Calculated properties

We ran hybrid DFT (HSE06) on a Pd dopant on a Sn site in rutile SnO$_2$ in P4$_2$/mnm (charge +1, spin 1/2, about C2v symmetry, nucleus: Sn with 6 O at 2.06 to 2.13 Å, 4.84 Å from the atom with the most spin) (remark: the isotropic part lacks core polarization) and found that its isotropic component of the tin-119 hyperfine tensor is 5.37 MHz and its anisotropic part (A∥ − a)/2 of the ¹¹⁹Sn hyperfine interaction is 0.15 MHz.